Crystal  Symmetry  Method  Lattice constant a [Å]  Lattice constant b [Å]  Lattice constant c [Å]  Density [g/cm³]  Mean distance to the nearest neighbour [Å]  Shortest distance between two atoms [Å]
NbCoGe  Pnma  r2SCAN meta-GGA  6.314  3.730  7.100  8.917  2.442  2.335